DFT results

| Crystal | Symmetry | System | Functional | Result |
|---|---|---|---|---|
| MgCdS2 | Amm2, No. 38 | - | r2SCAN+D3(BJ) | orientationally averaged effective hole mass (harmonic average) 1.189 m_0 |
| ZnN6 | C2, No. 5 | -1% biaxial strain in the (001) plane | r²SCAN | orientationally averaged effective hole mass (harmonic average) 1.642 m_0; strain-induced change in total energy 0.904 meV atom⁻¹; mean in-plane stress σ∥ (positive = tensile) -0.549 GPa |